DFT results

DFT (r2SCAN) predicts that trigonal SrNiTeO6 (space group P312) (+2.4% biaxial strain parallel to (0001)) has a static k value of 10.5.
DFT (r2SCAN) gives triclinic YIn2ScO6 (space group P1) a static k value of 13.5.